{"formula": "HfTiMnNi", "sg": "P4mm", "xc": "r2SCAN+SOC", "density of states within about 0.2 eV of the Fermi level [states/eV per atom]": 0.653}
{"formula": "TaWN", "sg": "P31m, trigonal", "xc": "GGA-PBEsol", "density of states within about 0.2 eV of the Fermi level [states/eV per atom]": 0.506, "shear modulus (Hill average) [GPa]": 145.5, "Young's modulus (Hill average) [GPa]": 379.9, "elastic constant C11 [GPa]": 500.4, "elastic constant C12 [GPa]": 205.1, "elastic constant C13 [GPa]": 265.9}
{"formula": "Ti3S3Se2Te", "sg": "P3m1, trigonal", "xc": "GFN1-xTB (tight binding)", "remark": "doubtful: it relaxed to a cell whose proportions differ from the given one's by over 8%", "density of states within about 0.2 eV of the Fermi level [states/eV per atom]": 1.119}
{"formula": "Sc4Zr2In2ON", "sg": "I4/mmm, tetragonal", "xc": "PBEsol+SOC", "density of states within about 0.2 eV of the Fermi level [states/eV per atom]": 0.662}
{"formula": "zirconium monogermanide", "sg": "P63/mmc, hexagonal", "xc": "WC", "density of states within about 0.2 eV of the Fermi level [states/eV per atom]": 0.384, "mean Fermi velocity [10⁵ m/s]": 4.458}
{"formula": "Cu2SnTe3", "sg": "Imm2, orthorhombic", "case": "+3% biaxial strain in the (010) plane, other dimensions held", "xc": "r2SCAN+SOC", "density of states within about 0.2 eV of the Fermi level [states/eV per atom]": 0.124, "energy relative to the unstrained cell [meV/atom]": 17.72, "mean in-plane stress, positive in tension [GPa]": 3.067}
{"formula": "FeGa2Te4", "sg": "P-42m", "xc": "GGA-PBEsol", "remark": "not the ground state", "density of states within about 0.2 eV of the Fermi level [states/eV per atom]": 0.456, "spin polarisation near the Fermi level [%]": -57.99, "shear modulus (Hill average) [GPa]": 18.41, "Young's modulus (Hill average) [GPa]": 47.16, "elastic constant C11 [GPa]": 52.24, "elastic constant C12 [GPa]": 29.77}
{"formula": "TaRuNiCu", "sg": "I-4m2", "xc": "r2SCAN+rVV10", "density of states within about 0.2 eV of the Fermi level [states/eV per atom]": 0.531, "mean Fermi velocity [10⁵ m/s]": 4.356}